HSE06 run on monoclinic HfO2 (space group P2_1/c, #14), lanthanum–vacancy defect pair (La_Hf–V_O), oxygen site having 3 hafnium neighbours, mean distance 2.08 Å, excess of spin-up over spin-down worth 1 μB at charge 0 and 0 μB at charge -1 (remark: the host also self-traps holes; such energies were too low in their lab check) finished: photon energy of vertical emission on hole capture at charge -1, if radiative = 3.64 eV, vertical photoionisation energy for hole release from charge state 0 = 5.51 eV
HSE06 run on β-Si3N4, silver interstitial defect (Ag_i), overall spin moment 1 μB when the defect charge is 0, 0 μB when it is -1 (remark: such energies were too low in their lab check) finished: vertical PL energy, conduction band electron captured by the defect at q = 0 = 0.28 eV, vertical photoionization energy for electron emission from charge state -1 = 2.14 eV, photon energy of vertical emission on hole capture at charge -1, if radiative = 3.62 eV, vertical photoionisation energy for hole release from charge state 0 = 5.49 eV
HSE06 run on 4H-SiC, titanium–vacancy defect pair (Ti_Si–V_C), hk configuration, C(h) and Si(k) sites, total magnetic moment 0 μ_B for q = +2 and 1 μ_B for q = +1 (remark: such energies were too low in their lab check) finished: vertical PL energy, conduction band electron captured by the defect at q = +2 = 1.83 eV, vertical photoionization energy for electron emission from charge state +1 = 2.71 eV, photon energy of vertical emission on hole capture at charge +1, if radiative = 0.43 eV, vertical photoionisation energy for hole release from charge state +2 = 1.31 eV
HSE06 run on HfZrO4 (space group Pc, #7), manganese substitutional on hafnium (Mn_Hf), overall spin moment 4 μB when the defect charge is -1, 5 μB when it is -2 (remark: the host also self-traps holes; such energies were too low in their lab check) finished: photon energy of vertical emission on hole capture at charge -2, if radiative = 1.32 eV, vertical photoionisation energy for hole release from charge state -1 = 4.25 eV
DD-r2SCAN run on quartz (SiO2) (space group P3_221, #154), palladium substitutional on silicon (Pd_Si), spin magnetic moments of 2 and 1 μB in charge states 0 and -1, respectively, metastable in charge state -1 (remark: the spin is unsure; a lower state was found; such values missed their lab check) finished: vertical PL energy, conduction band electron captured by the defect at q = 0 = 5.08 eV, vertical photoionization energy for electron emission from charge state -1 = 7.53 eV, photon energy of vertical emission on hole capture at charge -1, if radiative = 3.05 eV, vertical photoionisation energy for hole release from charge state 0 = 5.50 eV
HISS run on wurtzite GaN, germanium substitutional on nitrogen (Ge_N), spin magnetic moments of 0 and 1 μB in charge states +5 and +4, respectively, metastable in charge state +5 (remark: it has rearranged away from the named sites; the same atoms are lower as another defect; one charge is never the lowest (negative U); an unsure charge correction; such values missed their lab check) finished: vertical PL energy, conduction band electron captured by the defect at q = +5 = 3.03 eV, vertical photoionisation energy for hole release from charge state +5 = 1.03 eV
HISS run on diamond cubic Si (space group Fd-3m, #227), germanium–vacancy defect pair (Ge_Si–V_Si), overall spin moment 0 μB when the defect charge is +2, 1 μB when it is +1 (remark: such values missed their lab check) finished: vertical PL energy, conduction band electron captured by the defect at q = +2 = 1.13 eV, vertical photoionization energy for electron emission from charge state +1 = 1.34 eV, photon energy of vertical emission on hole capture at charge +1, if radiative = 0.08 eV, vertical photoionisation energy for hole release from charge state +2 = 0.29 eV
HSE06 run on wurtzite AlN (space group P6_3mc, #186), carbon substitutional on nitrogen (C_N), overall spin moment 2 μB when the defect charge is +1, 1 μB when it is 0 (remark: such energies were too low in their lab check) finished: vertical PL energy, conduction band electron captured by the defect at q = +1 = 4.07 eV, vertical photoionization energy for electron emission from charge state 0 = 5.59 eV, vertical photoionisation energy for hole release from charge state +1 = 1.53 eV
HSE06 run on baddeleyite (ZrO2), fluorine interstitial defect (F_i), spin magnetic moments of 1 and 0 μB in charge states 0 and -1, respectively, metastable in charge state -1 (remark: such energies were too low in their lab check) finished: vertical PL energy, conduction band electron captured by the defect at q = 0 = 1.68 eV, vertical photoionization energy for electron emission from charge state -1 = 5.07 eV
HISS run on beta-Ga2O3 (space group C2/m, #12), manganese substitutional on gallium (Mn_Ga), gallium site having 6 oxygen neighbours, mean distance 2.00 Å, excess of spin-up over spin-down worth 3 μB at charge +1 and 4 μB at charge 0 (remark: such values missed their lab check) finished: vertical PL energy, conduction band electron captured by the defect at q = +1 = 1.62 eV, vertical photoionization energy for electron emission from charge state 0 = 4.45 eV